Simulation summary

Formula	Symmetry	Case	Theory	Remark	Electron effective mass [m₀]
triclinic Ag3CuSi2S2Se4	P1	-	r2SCAN	-	0.18
monoclinic Pb4O2SBr2	C2/m	-	r2SCAN+rVV10	-	0.27
Ti2Si3C5	Cm	-	PBEsol	doubtful	1.08
cubic IrRaNaH6	F-43m	-	HLE17	-	0.84
orthorhombic ordered HfS0.5Se1.5	Pmn21	2D sheet, 2-layer	rVV10	-	0.35
Cs3Ag2Cl3I2	I4/mmm	-	mTASK	-	0.41
rhombohedral Bi2AuRb2Cs3	R-3m	-	BEEF-vdW	-	0.13
tetragonal SnGeC5Si	I-4	-	PBEsol	-	5.31